* an As dangling bond (backed by one As, one Ga and one In) near the interface of Al2O3 on As-terminated In0.5Ga0.5As(001), 1.4 Å into the In0.5Ga0.5As from interface 2, the lower As-terminated (001) face of In0.5Ga0.5As against Al2O3, total charge 0, reaction: As-H + HF → As-F + H2: r2SCAN+rVV10 (remark: one path at one site in one model; not checked against measurements) reaction energy from isolated reactants to isolated products 0.15 eV